crystal  space group  theory  result
tetragonal In2GeTe4  I-42m, #121  r2SCAN+rVV10  principal EFG component Vzz at the In site -0.35 ×10²¹ V/m²; In quadrupolar asymmetry parameter ηQ 0.00; In quadrupolar coupling constant CQ (absolute value) 6.51 MHz; highest NQR transition frequency for In 1.08 MHz; principal EFG component Vzz at the Ge site -0.48 ×10²¹ V/m²; Ge quadrupolar asymmetry parameter ηQ 0.00
tetragonal La2ScSi2  P4/mbm, #127  r²SCAN  Bader partial charge averaged over La sites 1.20 e; Bader partial charge averaged over Sc sites 0.91 e; Bader partial charge averaged over Si sites -1.66 e
Ba3PtAl10O20  C2/m  r²SCAN  VB1–VB2 splitting 0.32 eV
trigonal KBiMnCl6  P-31c, #163  HSE06  calculated smallest valence-to-conduction band separation at the same k-point 4.76 eV; calculated Eg^SOC 3.75 eV
monoclinic C14H14Cl2N4O4  P21/c, #14  r2SCAN+rVV10  principal EFG component Vzz at the Cl site 35.4 ×10²¹ V/m²; Cl quadrupolar asymmetry parameter ηQ 0.11; Cl quadrupolar coupling constant CQ (absolute value) 70.0 MHz; highest NQR transition frequency for Cl 35.1 MHz
monoclinic VNi2Ir2  C2/m, #12  r²SCAN  reflectance at a wavelength of 450 nm 71 %; reflectance at a wavelength of 550 nm 67 %; reflectance at a wavelength of 633 nm 65 %; reflectance at a wavelength of 650 nm 65 %
trigonal Ac2AsH2Cl  P-3m1, #164  r²SCAN  average volume per atom 21.9 Å3/atom
rhombohedral barium metaborate  R3c, #161  r²SCAN  VB1–VB2 splitting 0.00 eV
monoclinic NaHSO4·H2O  Cc, #9  HSE06  calculated smallest valence-to-conduction band separation at the same k-point 7.46 eV; calculated Eg^SOC 7.46 eV
monoclinic Ba8Bi4O17  Cm, #8  r²SCAN  me* 1.70 m_0
tetragonal Ca2PdPt3Al4  P-4m2, #115  r²SCAN  shear modulus μ 21.3 GPa; Young's modulus 60.1 GPa; Poisson's ratio ν 0.41; density ρ 7.81 g cm⁻³; bulk modulus (K) 108 GPa; universal elastic anisotropy index 1.5
monoclinic Sr4In5Ge2  P2/m, #10  r²SCAN  ρλ along the worst axis 29.9 ×10⁻¹⁶ Ω m²